triclinic NbNi2Te2Se (P-1, triclinic), neutral Ni-on-Se antisite (Ni(Se)), 36 atoms per supercell / rVV10 / DOS near E_F (about ±0.4 eV): 0.735 states/eV per atom
YMnCo4 (F-43m), neutral Co vacancy, 24-atom cell / HSE (remark: doubtful) / total magnetization of the cell: 41.8 μB
tetragonal AuSn5Sb4 (gold tin antimonide) (I4/mmm, tetragonal), (100) slab, 4.2-Å-thick slab / HSE / calculated energy gap: 0.00 eV
tetragonal YFe2GeP(100) surface (I4mm, tetragonal), 7.7-Å-thick slab / DFT-LDA (remark: doubtful) / surface energy σ: 2.48 J/m2
tetragonal Sr3Al2O6 (strontium aluminum oxide) (I4/mmm, tetragonal), (101) slab, 3.7-Å-thick slab / MACE-MPA-0 (machine-learned potential) / surface energy σ: 0.86 J/m2
K2NiF4-type Ba2SnO4(100) surface, 10.4-Å-thick slab / GGA-PBEsol / CBM depth below vacuum: 2.27 eV
triclinic ordered PbS0.5Se0.375Te0.125 (P-1, triclinic) / HSE / calculated width of the largest electronic gap close to E_F: 0.902 eV / calculated E_gap (HOMO-LUMO): 0.902 eV
WNi3 (Pm-3n) / SG4 / DOS near E_F (about ±0.4 eV): 0.421 states/eV per atom / G_Hill: 58.63 GPa / isotropic Young's modulus in the Voigt–Reuss–Hill (VRH) scheme: 164.0 GPa / c11: 504.6 GPa / c12: 151.2 GPa / c44: 21.77 GPa
Ba2Mg3Si4 (P-1) / r²SCAN / a: 4.630 angstrom / lattice constant b: 6.470 angstrom / unit-cell parameter c: 15.68 angstrom
cubic HoOH(110) surface (F-43m, cubic), 3.7-Å-thick slab / HSE / IP: 5.58 eV
CrPt5 (Cmmm) / r²SCAN / a: 3.890 angstrom / lattice constant b: 11.77 angstrom / unit-cell parameter c: 3.927 angstrom / mass density: 18.99 g/cm³ / avg. NN distance r_NN: 2.725 angstrom / smallest interatomic separation: 2.708 angstrom
AuCu6In2 (C2/m) / r²SCAN / average bond length from Cu to its 12 closest atoms: 2.709 angstrom
monoclinic Be4SbAsN6 (Cm, monoclinic) / r²SCAN / hole eff. mass (directional harmonic avg.): 0.703 m_0 / G_Hill: 138.3 GPa / isotropic Young's modulus in the Voigt–Reuss–Hill (VRH) scheme: 332.8 GPa / Be2SbN3–Be2AsN3 mixing energy (Cmc21 endmembers as reference): 8.866 meV/atom / ν (Hill average): 0.203 / longitudinal sound speed in the polycrystalline material: 8.813 km/s
ordered Mg0.2Cd0.8O, (001)-oriented film, ≈9 Å thick, Cd → Hg substitution at the outermost Cd sites / GGA-PBEsol / avg. NN distance r_NN: 2.146 angstrom / z_max − z_min of the atomic positions: 7.218 angstrom / distance from a substituent to the closest unsubstituted atom of the slab: 2.087 angstrom
orthorhombic CsRb2CdF5 (cesium rubidium cadmium fluoride) (Immm, orthorhombic) / r²SCAN (remark: doubtful) / hole eff. mass (directional harmonic avg.): 1.971 m_0
monoclinic CsTaSBr4 (C2, monoclinic) / vdW-DF-cx / conduction-band effective mass: 1.31 m_0
NbPdSi (P-62m), (10-10) surface, 14.8 Å film / r²SCAN / avg. NN distance r_NN: 2.490 angstrom / geometric slab thickness excluding atomic radii: 13.60 angstrom / smallest interatomic separation: 2.344 angstrom
D024 TiPd3, Ti-site Ru (Ru(Ti)) (site 1 of 2), 1 of 12 replaced / GGA-PBEsol / DOS near E_F (about ±0.4 eV): 0.490 states/eV per atom / spin polarization near the Fermi level: -2.24 % / total magnetization of the cell: 2.997 μB / largest single-site spin moment (m_max): 1.686 μB
hexagonal Y-Ni-Cu-Al compound Y3NiCu2Al3(10-10) surface (P-62m, hexagonal), 12.0-Å-thick slab / HSEsol (remark: doubtful: it includes the strain energy of another functional's geometry) / surface energy σ: 1.54 J/m2
orthorhombic K2CuNbS4 (potassium copper niobium sulfide) (Fddd, orthorhombic), Cu-site Zn (Zn(Cu)), 1 of 4 replaced / r2SCAN+rVV10 / total magnetization of the cell: 1 μB / largest single-site spin moment (m_max): 0.350 μB
tetragonal Co-Cu-Al compound Co4CuAl5(110) surface (P4/mmm, tetragonal), 8.0-Å-thick slab / r2SCAN+rVV10 / electron work function: 4.93 eV
orthorhombic K2PbO3 (potassium lead oxide) (Cmc2_1, orthorhombic), Pb-site Sc (Sc(Pb)), 1 of 6 replaced / GGA-PBEsol / total magnetization of the cell: 1 μB / largest single-site spin moment (m_max): 0.321 μB
MgZn4O5 (Immm), Cd substituting for Zn (site 1 of 2), 1 in 20 / optB88-vdW (remark: doubtful: it includes the strain energy of another functional's geometry) / substitution energy E_sub: 1.05 eV
B19 MoRh(001) surface, 19.1-Å-thick slab / HISS (remark: doubtful: it includes the strain energy of another functional's geometry) / surface energy σ: 2.43 J/m2
rhombohedral BaMg2Zn2Ge2 (barium magnesium zinc germanide) (R-3m, rhombohedral) / r²SCAN / DOS near E_F (about ±0.2 eV): 0.222 states/eV per atom
monoclinic MgPd3P (magnesium palladium phosphide) (P2_1/m, monoclinic), (010) slab, 5.9-Å-thick slab / HSE (remark: doubtful: it includes the strain energy of another functional's geometry) / surface energy σ: 1.03 J/m2
Mn2FeGe3 (Cmmm), neutral Ge-on-Fe antisite, 36-atom cell / DFT-LDA / DOS near E_F (about ±0.4 eV): 0.597 states/eV per atom / spin polarization near the Fermi level: -18.16 % / total magnetization of the cell: 30.82 μB / largest single-site spin moment (m_max): 2.235 μB
tetragonal Ru-Co-Al compound Ru2CoAl2(001) surface (I4/mmm, tetragonal), 21.1-Å-thick slab / GGA-PBEsol / avg. NN distance r_NN: 2.509 angstrom / geometric slab thickness excluding atomic radii: 19.29 angstrom / smallest interatomic separation: 2.469 angstrom
orthorhombic In2Ag4BiSb (indium silver bismuth antimonide) (Amm2, orthorhombic) / GGA-PBEsol / calculated energy gap: 0.00 eV
hexagonal perovskite Ba5Ta4O15, Ta-site In (In(Ta)) (3-fold site), 1 of 4 replaced / GGA-PBEsol / calculated width of the largest electronic gap close to E_F: 2.404 eV / calculated E_gap (HOMO-LUMO): 0.000 eV; vs experimental value: Ba5Ta4O15 (P-3m1): optical gap 4.06 eV (undoped)
cubic Zr-Fe-Zn compound ZrFeZn4 (F-43m, cubic) / GGA-PBEsol / DOS near E_F (about ±0.4 eV): 0.248 states/eV per atom
NiPt3S4 (Fmmm) / r²SCAN / PtS–NiS mixing energy (P42/mmc endmembers as reference): 9.496 meV/atom